1. Zn2HfSnO6 (P21/c, No. 14): MACE-MPA-0 (machine-learned potential) (remark: doubtful: the cell and its end members may not have kept one structure) mixing energy relative to ZnHfO3 and ZnSnO3 in the Pnma structure 1.970 meV per atom